First-principles data

a-Al₂O₃-Na₂O (29 mol% Na₂O, balance Al₂O₃) by r2SCAN+rVV10 (remark: a learned potential made the glass) => electronic dielectric constant 2.55, static dielectric constant 7.48